FeCo4Ni4 (I4/mmm) was studied in r2SCAN, where its heat of formation equals -0.02 eV per atom.